Crystal, Symmetry, Case, Method, Work function [eV]
Mo₂ScAs₂S₂(0001) surface, P6₃/mmc, -, r2SCAN, 5.86
palladium diantimonide(210) surface, Pa3̄, -, r2SCAN, 4.71
YGe₃(130) surface, Cmcm, -, r2SCAN, 4.01
RbSc3Th2Se6, P-3m1, (01-14) surface, r2SCAN, 2.62
Rh₃Y(112̄2) surface, P6₃/mmc, -, r2SCAN, 4.02
Ga₂Pd₄RhGe(041) surface, Pbam, -, r²SCAN+rVV10, 4.96
Ti₇C₆(022̄1) surface, R3̄, -, r2SCAN, 3.03
Mn5Co2N, Cmmm, (010) surface, r2SCAN, 3.82